First-principles data

When monoclinic Pd8Al2Sb (C2/m) is calculated with r2SCAN meta-GGA, the G is 37.7 GPa, the elastic modulus (E) is 104 GPa, the Poisson's coefficient ν is 0.38, the crystallographic density D_x is 10.1 g/cm³, the B is 138 GPa and the universal anisotropic index is 1.0.
When tetragonal CaIrPtGa2 (P4/nmm) is calculated with r2SCAN meta-GGA, the G is 34.6 GPa, the elastic modulus (E) is 95.1 GPa, the Poisson's coefficient ν is 0.38, the crystallographic density D_x is 10.3 g/cm³, the B is 125 GPa and the universal anisotropic index is 0.26.
We ran r2SCAN meta-GGA on hexagonal RuV3S6 (P6322) and found that its G is 77.3 GPa, its elastic modulus (E) is 176 GPa, its Poisson's coefficient ν is 0.14, its crystallographic density D_x is 4.69 g/cm³, its B is 80.3 GPa and its universal anisotropic index is 0.08.
When Fe3CoGa (Cm) is calculated with r2SCAN meta-GGA, the G is 78.9 GPa, the elastic modulus (E) is 204 GPa, the Poisson's coefficient ν is 0.29, the crystallographic density D_x is 8.23 g/cm³, the B is 164 GPa and the universal anisotropic index is 1.6.
When Pt5P2 (C2/c) is calculated with r2SCAN meta-GGA, the G is 64.9 GPa, the elastic modulus (E) is 177 GPa, the Poisson's coefficient ν is 0.36, the crystallographic density D_x is 15.9 g/cm³, the B is 214 GPa and the universal anisotropic index is 0.20.
When La4RhPtAu2 (P2/m) is calculated with r2SCAN meta-GGA, the G is 24.2 GPa, the elastic modulus (E) is 64.7 GPa, the Poisson's coefficient ν is 0.34, the crystallographic density D_x is 9.20 g/cm³, the B is 65.6 GPa and the universal anisotropic index is 0.92.
We ran r2SCAN meta-GGA on cubic TiTaMo2 (Fm-3m) and found that its G is 42.0 GPa, its elastic modulus (E) is 118 GPa, its Poisson's coefficient ν is 0.41, its crystallographic density D_x is 10.8 g/cm³, its B is 209 GPa and its universal anisotropic index is 0.57.
We ran r2SCAN meta-GGA on monoclinic HfMo2Mn9 (Cm) and found that its G is 84.3 GPa, its elastic modulus (E) is 193 GPa, its Poisson's coefficient ν is 0.14, its crystallographic density D_x is 8.56 g/cm³, its B is 88.9 GPa and its universal anisotropic index is 0.07.